compound & space group & system & theory & remark & result \\
\hline
2H-WTe2 & P63/mmc & - & r2SCAN+rVV10 & - & mean W on-site force constant 288 N/m; mean Te on-site force constant 176 N/m \\
Ga4GeSb2Se & I-42m & - & r2SCAN+SOC & The undoped crystal's own electrons and holes change the coefficient by 10 μV/K or more up to 10¹⁹ per cm³ at 600 K and up to 10¹⁹ at 900 K, and the second set's often at heavier doping and lower temperature too. Those values, of which some even have their sign reversed, hang on the gap, and on giving electrons and holes the same relaxation time. r2SCAN usually makes a gap too narrow. HSE06 gives these bands a gap of 0.58 eV & intrinsic a-axis conductivity normalised by the relaxation time τ at 300 K 0.010 ×10¹⁸ per Ω m s; intrinsic a-axis conductivity normalised by the relaxation time τ at 600 K 0.31 ×10¹⁸ per Ω m s; intrinsic a-axis conductivity normalised by the relaxation time τ at 900 K 1.3 ×10¹⁸ per Ω m s; relaxation-time-normalized electrical conductivity of the undoped crystal parallel to the c axis at 300 K 0.0097 ×10¹⁸ per Ω m s; relaxation-time-normalized electrical conductivity of the undoped crystal parallel to the c axis at 600 K 0.30 ×10¹⁸ per Ω m s; relaxation-time-normalized electrical conductivity of the undoped crystal parallel to the c axis at 900 K 1.3 ×10¹⁸ per Ω m s \\
Sc$_{2}$Te$_{3}$ & Fddd & - & r2SCAN+SOC & The undoped crystal's own electrons and holes change the coefficient by 10 μV/K or more up to 10¹⁹ per cm³ at 300 K, up to 10²⁰ at 600 K and up to 10²⁰ at 900 K, and the second set's often at heavier doping and lower temperature too. Those values, of which some even have their sign reversed, hang on the overlap, and on giving electrons and holes the same relaxation time. r2SCAN can close a real gap. HSE06 gives these bands a gap of 0.26 eV & undoped electrical conductivity over relaxation time at 300 K 2.6 ×10¹⁸ per Ω m s; undoped electrical conductivity over relaxation time at 600 K 5.8 ×10¹⁸ per Ω m s; undoped electrical conductivity over relaxation time at 900 K 9.5 ×10¹⁸ per Ω m s \\
BaSi2P2 & P42mc & - & r2SCAN+SOC & The undoped crystal's own electrons and holes change the coefficient by 10 μV/K or more up to 10¹⁸ per cm³ at 900 K, and the second set's often at heavier doping and lower temperature too. Those values hang on the gap, and on giving electrons and holes the same relaxation time. r2SCAN usually makes a gap too narrow. HSE06 gives these bands a gap of 1.33 eV & intrinsic carrier conc. (T = 600 K) 4.3e+15 cm⁻³; intrinsic carrier conc. (T = 900 K) 2e+17 cm⁻³ \\
PbSbO$_{2}$Cl & Cmcm & - & r²SCAN & - & phonon cutoff frequency 603 cm^-1; highest longitudinal-optic mode frequency at the Brillouin zone centre 603 cm^-1; DOS-weighted average phonon frequency ω$_{av}$ 222 cm^-1; Debye temperature θ$_{D}$ from the average phonon frequency 427 K; max. phononic bandgap width 7 cm^-1; zero-point vibrational energy 41.4 meV atom⁻¹ \\
CuAgBa$_{2}$Te$_{2}$F$_{2}$ & P$\bar{4}$m2 & - & r²SCAN & - & formation energy per atom -2.1 eV per atom \\
orthorhombic ZrPbO$_{3}$ & - & Zr 3d5/2 core level & HSE06 & - & E$_{B}$ referred to the valence-band maximum (VBM) 178.40 eV \\
CrB-type CaSi & Cmcm & - & r²SCAN & - & phonon cutoff frequency 381 cm^-1; DOS-weighted average phonon frequency ω$_{av}$ 209 cm^-1; Debye temperature θ$_{D}$ from the average phonon frequency 401 K; max. phononic bandgap width 72 cm^-1; zero-point vibrational energy 38.8 meV atom⁻¹; c$_{v}$ at 298 K 0.668 J/(g K) \\
rhombohedral CrI$_{3}$ & - & at T = 600 K & r2SCAN+U+rVV10 & - & cubic anharmonic force as a percentage of the harmonic force at classical thermal displacements 25; four-phonon scattering as a percentage of all scattering of heat-carrying phonons 14; coherence contribution to lattice thermal conductivity in percent 7 \\
Ga$_{3}$CuAs$_{2}$Te$_{2}$ & P$\bar{4}$m2 & - & r²SCAN & - & binding energy E$_{b}$ of the Frohlich hole polaron 4 meV; electron Fröhlich polaron binding energy 2 meV \\
AgP3O8 & C2/m & - & r²SCAN & has imaginary modes & high-frequency dielectric constant 2.84; vibrational part of the static dielectric constant 5.89; RI 1.69; optical anisotropy Δn 0.068; sub-bandgap reflectance 0.065; electronic polarizability α$_{e}$ 12.9 Å³ per formula unit \\
ZnO & F$\bar{4}$3m & at T = 300 K & r²SCAN & - & 50% thermal conductivity accumulation frequency 76 cm^-1; 90% thermal conductivity accumulation frequency 153 cm^-1 \\